| crystal | space group | case | method | remark | result |
|---|---|---|---|---|---|
| isolated system of one neutral lutetium atom and one neutral hafnium atom | - | lowest electronic state found, head-on collision, vs. center-of-mass energy | scalar-relativistic PBE0 | not checked against measurements; lacks spin-orbit coupling, which matters here | distance of closest approach at 1 eV 2.057 angstrom; distance of closest approach at 3 eV 1.918 angstrom; distance of closest approach at 10 eV 1.694 angstrom; distance of closest approach at 30 eV 1.458 angstrom; distance of closest approach at 100 eV 1.193 angstrom |
| dissociative electron ionisation of an isolated TiHF₃ molecule giving neutral TiHF₂, F⁺ and 2 outgoing electrons | - | - | ωB97M-V//ωB97X-D3(BJ) | not checked against measurements | 0 K thermochemical threshold energy 23.24 eV |
| a bilayer of WSSe (Se-W-S from the bottom) on WSSe (S-W-Se from the bottom) sliding from AbA BaB to AbA CbC stacking | - | sites lettered from the bottom, anions in capitals | rev-vdW-DF2 | not checked against measurements; sensitive to the choice of valence shells | interlayer binding energy for AbA BaB stacking 23.19 meV/Å^2; barrier to in-plane interlayer translation out of AbA BaB stacking 32.37 meV per unit cell; interlayer sliding barrier per unit area starting from the AbA BaB configuration 3.575 meV/Å^2; interlayer sliding barrier starting from AbA CbC stacking 1.57 meV per unit cell; interlayer τ_max (sliding from AbA BaB) 704 MPa |
| an isolated pair of neutral Fe and Au atoms | - | lowest electronic state found | scalar-relativistic r2SCAN | - | energy of the highest occupied orbital at an internuclear distance of 0.8 Å -4.35 eV; energy of the highest occupied orbital at an internuclear distance of 0.9 Å -4.41 eV; energy of the highest occupied orbital at an internuclear distance of 1 Å -4.52 eV; energy of the highest occupied orbital at an internuclear distance of 1.1 Å -4.53 eV; energy of the highest occupied orbital at an internuclear distance of 1.2 Å -4.19 eV; energy of the highest occupied orbital at an internuclear distance of 1.3 Å -3.91 eV |
| GaN | P63mc | ordered alloy with Al on 1 of 4 Ga sites, wurtzite structure, neutral Ga3AlN4 cell of symmetry P3m1, Al fills whole (0001) planes, in shear on (10-10) along [-12-10], other stresses relaxed | PBEsol | not checked against measurements; earlier instabilities weren't tested | theoretical shear strength at the first true-stress peak 18.8 GPa; shear strain (engineering) at peak stress 26.3 %; change in ideal shear strength relative to the pure host -2.0 % |
| H interstitial in amorphous Ga-Zn-O (Ga:Zn = 5:1) | - | realization no. 6 of the 174-atom cell | HSE06 | a learned potential made the glass; not checked against measurements; the RPA puts such levels lower in energy | E_CBM − ε(+1/-1) for the lowest-energy site at each q (hydride only at q = -1) -0.47 eV; energy of the conduction band minimum relative to the (+1/-1) transition level, between each charge state's most favourable site -0.34 eV |
| the gas-phase dissociative ionization e⁻ + InCl2(SMe) → InCl(SMe)⁺ + Cl + 2 e⁻ | - | - | PBE0-D3(BJ)//ωB97X-D3(BJ) | not checked against measurements | 0 K thermochemical threshold energy 11.09 eV |
| gaseous Fe(CO)4 | - | - | PBE0-D3(BJ) | a ground state's spin is unsure | minimum Fe-C distance from the central atom to a ligand 1.818 angstrom; r_max(Fe–C), central atom to ligand 1.844 angstrom; IAO charge on the central Fe 0.59 e; Bader charge of the central Fe atom 0.76 e |
| monoclinic HfO₂ | P2₁/c | complex of F replacing O and an interstitial F atom, charge 0, on the O site with 3 Hf at 2.04 to 2.14 Å, atom: F with 3 Hf at 2.19 to 2.32 Å, 1 F at 2.21 Å and 5 O at 2.37 to 2.60 Å, part of the defect | PBEsol ΔSCF on r2SCAN geometries | such values missed their lab check, which had only other elements | F 1s BE shift referenced to the fluorine-on-oxygen defect with charge +1 -1.03 eV |
| wurtzite Al₀.₆₇Sc₀.₃₃N in which Be replaces 2.08% of the cations and O replaces 2.08% of the anions | - | fully relaxed, single Al₃₁Sc₁₆BeN₄₇O SQS | r2SCAN+rVV10 | - | average AIM (Bader) charge of Al 2.49 e; average AIM (Bader) charge of Sc 1.89 e; average AIM (Bader) charge of Be 1.73 e; average AIM (Bader) charge of N -2.29 e; average AIM (Bader) charge of O -1.40 e |
| gas-phase ion-pair formation e⁻ + Mo(iPrCp)2H → Mo(iPrCp)H⁺ + iPrCp⁻ + e⁻ | - | - | r2SCAN-D4//ωB97X-D3(BJ) | not checked against measurements; a ground state's spin is unsure | 0 K thermochemical threshold energy 9.19 eV |
| quartz (SiO₂) | P3₂21 | Re replacing Si, most stable configuration of each charge state | HSE06 | the supercell may bias an open shell's anisotropy; not checked against measurements | thermodynamic transition level ε(+2/+1) relative to the valence band maximum at a hydrostatic volumetric strain of -1.5% 1.561 eV; thermodynamic transition level ε(+2/+1) relative to the valence band maximum at a hydrostatic volumetric strain of +1.5% 1.527 eV; (+2/+1) charge transition level above the VBM at -2% biaxial strain in the (001) plane 1.621 eV; (+2/+1) charge transition level above the VBM at +2% biaxial strain in the (001) plane 1.437 eV; thermodynamic transition level (+2/+1) relative to the valence band maximum, uniaxial stress along [100] giving -1% strain, energetically preferred orientation 1.552 eV; thermodynamic transition level (+2/+1) relative to the valence band maximum, uniaxial stress along [100] giving +1% strain, energetically preferred orientation 1.502 eV |
| clean (110) surface of RuAl | - | N atom (in C6H18N3Si; bonded to 2 C and Si; N-C 1.44 to 1.45 Å, N-Si 1.74 Å) of reacted SiH(NMe2)3 (split into C6H18N3Si (on Ru) and H (on Ru)), surface coverage 1.00 nm⁻² | RPBE ΔSCF on r2SCAN+rVV10 geometries | not checked against measurements; other products may be lower | ΔE_B(N 1s) relative to gas-phase 3DMAS (N bound to 2 C and Si), with Φ of the adsorbate-free surface added to the adsorbate's E_B -0.93 eV |
| an interstitial N2 molecule in amorphous In-Ga-Zn oxide (In:Ga:Zn = 2:1:2) | - | mean over sites beside voids, Fermi level at the conduction band minimum, against N2 gas | DD-PBE0 | a learned potential made the glass; not checked against measurements; without dispersion | formation energy of the defect in the 0 charge state 1.23 eV |
| reaction Ru(cymene)(tmm)* → Ru(CH2C(CH)CH2)(cymene)* + H* on Ru(0001) | - | cymene: p-cymene, tmm: trimethylenemethane | r2SCAN+rVV10//rev-vdW-DF2 | this method puts whole depositions too far uphill | surface reaction energy ΔE, each adsorbate in its own cell -3.00 eV |
| bare TiN(111), ending in Ti | - | - | PBEsol ΔSCF on r2SCAN+rVV10 geometries | its lab check passed, but had no case like this; its calibration, in a metal, may not carry over | Ti 2p3/2 core-level binding energy of interior atoms in the bulk, relative to E_F and calibrated against one experimental line 454.76 eV |